Calculated properties

| formula | symmetry | system | functional | remark | result |
|---|---|---|---|---|---|
| thermal ALD of MoSi2 on Si-terminated tetragonal MoSi2(112) from Mo(N(CH3)2)4, then Si2Cl6, then H2 | - | doses: 10 Pa for 2 s then 100 Pa for 10 s then 100 Pa for 10 s, with 5 s purges | a mean-field microkinetic model on rev-vdW-DF2 (worse than guessing on published processes) | this model missed its lab check; growth from the precursor alone may be false; the model has no sink for the precursor's carbon, so any that stays limits growth; no growth of MoSi2, with solid Si3N4 favoured; that may be false, as this functional puts deposition too far uphill | net growth per cycle (GPC) of Si at 100 °C 0.0066 atoms/nm² |
| Si3H8/C54-TiSi2(111) (Si termination, I precoverage 5.9 nm⁻²) | - | 1.36 nm² cell | RPBE//rev-vdW-DF2 | the same calculation in rev-vdW-DF2 missed its lab check on clean surfaces; it may split as it lands; the layer has a lower arrangement that the search missed | adsorption energy E_ads (negative = bound) 0.46 eV |
| oxygen vacancy (V_O) close to the interface of ZnO(11-20) with amorphous Al2O3 | - | 5.3 Å into the amorphous Al2O3 from interface 2, at a site bonded to 3 Al | HSE | one site in one model; one charge is only metastable; a nearby site is lower; a lower state of another sort isn't counted; not converged with the cell's size; a lower structure may be missing; this method missed its lab check; includes rebonding | vertical trap level above EV of ZnO, charge state +1 → +2 1.40 eV; Franck-Condon relaxation energy in charge state +2 after the vertical transition from +1 3.08 eV; total mass-weighted displacement, +2/+1 14.3 amu^½ Å |
| SiO2(101) surface (α-cristobalite) bearing 4.9 OH/nm² as single silanols | - | reaction O-H* + BCl3 → O-BCl2* + HCl (first ligand exchange), 1.63 nm² cell | r2SCAN+rVV10 | other bonds change too | change in activation energy on including ZPE, with the adsorbed state as the initial state -0.01 eV |
| zinc-blende AlAs | - | Te–H defect pair (Te_As–H_i), charge 0, C3v symmetry, atom: the defect's H, with 1 Al as neighbours | r²SCAN | - | highest single-atom vibrational wavenumber with all other atoms frozen 1538 1/cm; Einstein wavenumber along the intermediate principal axis (all other atoms fixed) 727 1/cm; Einstein wavenumber along the softest principal axis (all other atoms fixed) 726 1/cm |
| monoclinic HfO2 | - | Mg–Mg defect pair (Mg_Hf–Mg_Hf), charge -2, atom: Mg with 6 O at 2.05 to 2.32 Å, part of the defect | r²SCAN | - | ground-state q_Bader(Mg) 1.70 e |
| wurtzite GaN | P63mc | Fe on Ga's site next to Li on Ga's site, in its lowest form at each charge | DD-r2SCAN | not checked against measurements | relaxation volume for q = -1, EF at the VBM 2.4 Å³; Ω_rel for q = -1 with EF at the conduction-band minimum -3.6 Å³; formation energy shift per percent of tensile biaxial (001) strain, q = -1, at EF = EV -34 meV/%; strain derivative of the defect formation energy for uniaxial stress along [100] (tensile strain positive), charge state -1, EF at the VBM, minimum over defect orientations -21 meV/%; upper limit over orientations of the formation energy vs. tensile strain slope, uniaxial stress along [100], charge -1, Fermi energy at the valence band edge -7 meV/% |
| amorphous phase of In-Ga-Zn-O with 3:2:1 cation stoichiometry | - | O atom (bonded to 1 In and 2 Ga at 1.84 to 2.07 Å), defect-free, quenched sample 8 | r2SCAN with semicore states | such values missed their lab check; a learned potential made the glass | ¹⁷O QCC (C_Q) 4.89 MHz |
| 4H-SiC | - | substitutional Al impurity at the C site, on the quasi-cubic site of C, net spin 2 μB at charge +3 and 1 μB at charge +2 | DD-r2SCAN | the spin is unsure; the same atoms are lower as another defect; such values missed their lab check | PL FWHM (0 K, electron capture, initial charge +3) 0.40 eV |
| the reaction TiI4* → TiI3* + I* on Al-terminated γ-TiAl(110) precovered with 17.5 Al per nm² | - | 1.37 nm² cell | r2SCAN+rVV10//rev-vdW-DF2 | the same calculation in rev-vdW-DF2 missed its lab check on clean surfaces' barriers; the energy of spin polarization is rev-vdW-DF2's; an adsorbed state may be short-lived; it may split as it lands; the slab's lower magnetic state isn't used; DFT didn't follow the whole path | barrier height from the adsorbed reactant to the transition state 0.06 eV |
| zinc-blende BN | - | substitutional Mg impurity at the B site, charge +1, spin 1, about C3v symmetry | HSE | such values missed their lab check; probably depends on the cell's size; not corrected for spin contamination | spin-spin dipolar zero-field splitting parameter D 1631 MHz; unsigned ZFS E value (electron spin dipolar term only) 0.00 MHz |
| amorphous ternary oxide containing gallium and zinc in a mole ratio of 1 to 5 | - | O atom (bonded to 2 Ga and 1 Zn; 3.24 Å from the defect) at an O vacancy (charge +2; the missing O was bonded to 4 Zn; nearest metals Zn at 1.6 Å, Zn at 1.9 Å, Zn at 2.2 Å, Zn at 2.5 Å and Zn at 3.1 Å) | r²SCAN | not checked against measurements; a learned potential made the glass; includes a lasting rearrangement of the glass; without the cell's charged background, about 0.2 eV higher per unit of positive charge; with the core hole its sign may differ | O 1s BE shift (initial state only) vs. mean O BE of the defect-free film 0.15 eV; initial-state chemical shift of the O 1s XPS binding energy from the same atom's defect-free value -0.08 eV |